Calculated properties

V4ZrC3 (P6_3/mmc, No. 194), pressurized to 5 GPa by r²SCAN => density of states within about 0.4 eV of the Fermi level 0.654 states/eV per atom
Na2O (Pn-3m) by PBEsol0 => calculated band gap 2.51 eV
As2Se3, sheet by HSE06@PBE => calculated smallest direct gap 2.385 eV
Zn4S3Se (R3m) by PBE+SOC => mean electron mass 0.15 m_e
ordered Zr0.5Hf0.5O2 (P-4m2, No. 115), ε_biax = -2% in the (001) plane by PBEsol => energy relative to the unstrained cell 17.33 meV/atom, mean in-plane stress, positive in tension -12.62 GPa
Ti2SiGeO8 (Immm, No. 71), ε_biax = +0.5% in the (001) plane by r²SCAN => lattice constant a 5.716 Å, lattice constant b 6.338 Å, lattice constant c 6.337 Å, density 4.694 g/cm³, mean distance to the nearest neighbour 1.849 Å, shortest distance from Ge to its first shell of neighbours 1.885 Å
Hf2LaKSe6 (P4/mmm, No. 123) by PBE => volume 28.5 Å³/atom
CuNi (Pmmn, No. 59) by PW91 => density of states within about 0.2 eV of the Fermi level 0.958 states/eV per atom, mean Fermi velocity 2.308 10⁵ m/s